[HSE06 hybrid DFT] Na8SbSe7 (space group P-6m2), close pair: computed gap between filled and empty levels = 0.489 eV, net spin moment of the cell = 2 μB, largest spin moment on one atom = 0.500 μB
[HSE06 hybrid DFT] Fe₂MnF₈ (space group #121), (1 0 1) surface plane, 8.7 Å slab (remark: not the ground state): computed band gap = 2.72 eV
[optB88-vdW] In4GaP5 (space group I-4), (100) surface, 9.1 Å film: electron affinity = 3.42 eV
[MS-PBEl] PtSi (space group #140), (1 1 0) surface plane, 11.6 Å slab: density of states within about 0.2 eV of the Fermi level = 0.249 states/eV per atom
[M06-2X] RbCdGeAs2 (space group P-1): computed widest gap near the Fermi level = 3.425 eV, computed gap between filled and empty levels = 3.425 eV
[MACE-MPA-0 (machine-learned potential)] V2W (space group P63/mmc): formation energy = -0.02 eV/atom
[r2SCAN+rVV10] Al₈Ni₄Ca (space group #12), neutral Ca-on-Ni antisite, supercell size: 26 atoms, reference: pure elements: formation energy = 4.89 eV
[vdW-DF3-opt1] La2S3 (space group C2/m), (010) surface, 18.9 Å film (remark: doubtful: it includes the strain energy of another functional's geometry): surface energy = 0.52 J/m2